First-principles data

HSE06 on r2SCAN geometries gives an O atom (bonded to 1 In, 2 Ga and 1 Zn; 2.78 Å from the defect) at interstitial H (charge -1; as H on metal; nearest metals Ga at 1.7 Å, Ga at 1.9 Å, Ga at 2.8 Å, Ga at 2.9 Å and In at 3.3 Å) in amorphous In-Ga-Zn oxide (In:Ga:Zn = 3:2:1) (remark: such values missed their lab check; a learned potential made the glass; usually not the lowest form at this charge) a C_Q(¹⁷O) of 2.88 MHz.
HSE06+D3(BJ) predicts that the Mo_Al defect near the amorphous Al₂O₃/1L MoS₂ interface (4-coordinated site (all O) in amorphous Al₂O₃, 2.0 Å away from interface 1) (remark: one site in one model) has a net spin magnetic moment in charge state +1 of 2 μ_B, a d_min of the Mo atom (bond to O, q = +1) of 1.853 Å, an intrinsic atomic orbital (IAO) partial charge of Mo in charge state +1 of 1.62 e and a maximum on-site spin moment from Hirshfeld partitioning, on Mo, charge state +1 of 1.60 μ_B.
PBEsol on rescaled r2SCAN geometries predicts that an extra Cl atom in amorphous Mo2C (mean over cells, without zero-point energy) (remark: not checked against measurements; a site's energy may be too low, if the glass itself settled; a most stable site has a host atom moved to another place, and a lower one may have been missed; the glass itself settled at a site, which makes this unsure; a learned potential made the glass) has an incorporation energy per atom at the most stable site (Cl₂ gas reference) of 0.60 eV.
HSE06 gives C on N's site next to Si on N's site in beta-Si3N4 (space group P63/m) (charge +1, spin 1/2, on the N site with 3 Si at a mean 1.73 Å and the N site with 3 Si at a mean 1.73 Å, about C1 symmetry, nucleus: Si with 1 C at 1.88 Å and 3 Si at 2.21 to 2.32 Å, part of the defect and with the most spin) (remark: this charge is never the stable one; the isotropic part lacks core polarization) an isotropic ²⁹Si hyperfine parameter A_iso of 18.9 MHz and an axial component b of the ²⁹Si hyperfine tensor (A∥ = a + 2b) of -55.3 MHz.
RPBE ΔSCF on r2SCAN+rVV10 geometries gives a C atom (in C2H6Al; bonded to 3 H and Al; one of 2 alike) of the adsorbed product of the step AlMe3 → AlMe2* + Me* on pristine Al(111) (at a coverage of 0.91/nm²) (remark: not checked against measurements; the product may have lower forms) a C 1s CLS (reference: C bonded to 3 H and Al in TMAl gas, WF of the adsorbate-free surface added) of -2.10 eV.
HSE06 gives V_In near the HfO₂/In-terminated InAs(001) interface (3.5 Å into the InAs from interface 2, the lower cation-terminated (001) face of InAs against HfO2, at a site bonded to 4 As) (remark: one site in one model; one charge is only metastable; a nearby site is lower; a lower state of another sort isn't counted; this method missed its lab check; includes rebonding) a vertical transition level relative to the valence band maximum of InAs, q = -2 → -3 of 1.27 eV, a Franck-Condon shift in the final state of the -2 → -3 charge transition of 0.77 eV, a vertical transition level relative to the valence band maximum of InAs, q = -3 → -2 of 0.05 eV, a Franck-Condon shift in the final state of the -3 → -2 charge transition of 0.45 eV and a configuration coordinate displacement ΔQ for the -2/-3 transition of 10.7 amu^½ Å.
r2SCAN predicts that a nearest-neighbor Ge(Si)–Va(O) pair in α-quartz SiO₂ (space group #154) (total spin moment of 0 μB in the +2 charge state and 1 μB in the +1 charge state) (remark: one charge is never the lowest (negative U); an unsure charge correction; the carrier changes its orbital on the way; one vibration describes it poorly; such barriers missed their lab check, and real ones can be far lower) has a Marcus activation energy for electron capture by the defect in charge state +2 of 0.83 eV, a classical barrier to hole trapping by the defect in charge state +1, from configuration-coordinate curves of 0.08 eV and a ΔEb for h⁺ capture (Marcus), initial charge state +1 of 0.13 eV.
HSE06 gives a V_O–N complex near the m-HfO₂(001)/a-SiO₂ interface (1.5 Å inside the m-HfO₂ layer, measured from interface 1) (remark: one site in one model) a net spin magnetic moment in charge state +5 of 0.00 μ_B, a d_min of the N atom (bond to O, q = +5) of 1.225 Å and an intrinsic atomic orbital (IAO) partial charge of N in charge state +5 of 0.34 e.